First-principles data

formula & symmetry & system & theory & remark & result \\
\hline
Ba$_{2}$Sr$_{2}$Bi$_{2}$O & I4/mmm & - & MACE-MPA-0 (machine-learned potential) & - & stiffness matrix element C44 17.99 GPa; max. Γ phonon freq. (computed cell) 176.7 cm-1; Poisson's ratio from the Hill-averaged bulk and shear moduli 0.271; longitudinal acoustic velocity (polycrystalline average) 3.203 km/s; polycrystalline transverse sound velocity 1.794 km/s; elastic Debye temperature θ$_{D}$ 180.1 K \\
CdPb$_{2}$S$_{3}$ & Immm & -0.8% (001) biaxial strain & DFT-r2SCAN & without LO-TO splitting & highest optical phonon frequency at Γ 236 cm-1 \\
NaRhTe$_{2}$ & R$\bar{3}$m & - & DFT-r2SCAN & doubtful & electron band mass 0.41 m₀ \\
LaTi2PdRh & I4mm & - & RPA@r²SCAN & - & enthalpy of formation -0.51 eV atom⁻¹ \\